First-principles data

CuNb$_{2}$CS$_{2}$ [No. 156], (11-20) facet, 5.0 Å film / HSEsol / workfunction 4.90 eV
Y2ZnSn [P21/m], (010) surface, 8.4 Å film / PBEsol / workfunction 3.35 eV
ScLa$_{4}$, (110)-oriented film, about 8 Å thick ({100} on the underlying cubic axes) / HSE06 / workfunction 2.83 eV
Al$_{5}$NiCo$_{4}$ [No. 123], (1 1 0) facet, 4.0 Å film / SG4 / workfunction 4.75 eV